Simulation summary

Crystal  System  Functional  Remark  Tensile (+) or compressive (−) surface stress along the cell's 5.09 Å axis [N/m]  τ⊥ (surface stress normal to the 5.09 Å cell edge, tension positive) [N/m]  Absolute in-plane shear surface stress parallel to the 5.09 Å cell edge [N/m]
freestanding (011)-oriented monoclinic HfO2 (P21/c) thin film with a thickness of 3 cation layers  bare surfaces  r2SCAN+rVV10  not checked against measurements  -0.48  4.42  0.45